Calculated properties

Compound & Space group & Case & Theory & Remark & Result \\
\hline
cubic In2Y6N & Fm-3m, no. 225 & - & PET-OMat-S (machine-learned potential) & without LO-TO splitting & highest-frequency Γ mode without LO–TO splitting 378 1/cm \\
TaLaSi3 & - & thin (11-20)-oriented layer, ca. 9 Å thick, in the ordered crystal's own setting, outermost Si sites occupied by Ge & DFT (PBEsol) & - & work function 4.34 eV \\
tetragonal Sn4La10O3 & I4/mmm, no. 139 & tin-site aluminum (Al_Sn) (9-fold site), site fraction 1/8 & DFT (PBEsol) & - & electronic DOS in a window of about ±0.4 eV centered on the Fermi energy 0.865 states/eV per atom \\
rhombohedral BiSrO3(11-20) surface & R-3, no. 148 & film 12.2 angstroms in thickness & DFT (r2SCAN) & - & E_vac − E_VBM 5.22 eV \\
Cu2ZnGeTe4 & I-4 & Co substituting for Cu (site 2 of 2), 1 in 10 & TM & doubtful: the moment doesn't fit the electron count, so bands are partly filled on this k-mesh & total magnetization of the cell 2.318 Bohr magnetons; largest local magnetic moment (spin contribution) 1.950 Bohr magnetons \\
hexagonal AlSc4N3 & P6_3/mmc, no. 194 & - & DFT (LDA) & - & electronic DOS in a window of about ±0.4 eV centered on the Fermi energy 0.285 states/eV per atom \\
orthorhombic NiLaGe2(001) surface & Pnma, no. 62 & film 5.2 angstroms in thickness & DFT (r2SCAN) & - & calculated E_gap 0.00 eV \\
rhombohedral Ga4CuNi2Y(10-10) surface & R-3m, no. 166 & film 5.8 angstroms in thickness & DFT (r2SCAN) & doubtful: the cells may differ in a second way, such as a distortion that only some of them made, so their differences needn't come from the stated change & work function 4.13 eV \\
YGa3Al2 & P-3m1 & (11-20) surface, 6.8 Å film & DFT (PBEsol) & - & work function 3.92 eV \\
B2 GaCo & - & cobalt-site zirconium (Zr_Co), site fraction 1/16 & DFT (r2SCAN) & doubtful & electronic DOS in a window of about ±0.4 eV centered on the Fermi energy 0.374 states/eV per atom; spin polarization near the Fermi level 21.88 %; total magnetization of the cell 6.303 Bohr magnetons; largest local magnetic moment (spin contribution) 1.247 Bohr magnetons \\
tetragonal InBaP(110) surface & P4/nmm, no. 129 & film 9.6 angstroms in thickness & hybrid DFT (HSE06) & - & calculated E_gap 0.00 eV \\
Nb2Mo3 & R-3m & neutral Mo vacancy (next to 2 Mo and 6 Nb), 35-atom cell & hybrid DFT (HSE06) & - & electronic DOS in a window of about ±0.4 eV centered on the Fermi energy 0.519 states/eV per atom \\
triclinic Pt2ScLaO8 & P-1, no. 2 & - & SevenNet-l3i5 (machine-learned potential) & doubtful: it relaxed to a cell whose proportions differ from the given one's by over 8% & Hill-averaged shear modulus G_H 31.64 GPa; polycrystalline Young's modulus (Hill) 83.55 GPa; max. Γ phonon freq. (computed cell) 698.6 1/cm; LaPtO4–ScPtO4 mixing energy (P-1 endmembers as reference) 33.83 meV per atom; Hill-averaged Poisson ratio 0.320; longitudinal sound velocity v_l (polycrystalline) 4.174 km s⁻¹ \\
CdZn4Se2Te3 & Cm & - & DFT (LDA) & - & calculated maximum gap around the Fermi energy 0.664 eV; calculated gap between the highest occupied and lowest unoccupied levels 0.664 eV \\
tetragonal SnGeO4 & I4_1md, no. 109 & - & SevenNet-l3i5+D3(BJ) (machine-learned potential) & - & atomic volume 11.0 A^3/atom \\
cubic PtSrRa2O6(110) surface & Fm-3m, no. 225 & film 9.1 angstroms in thickness & DFT (PBEsol) & - & work function 4.55 eV \\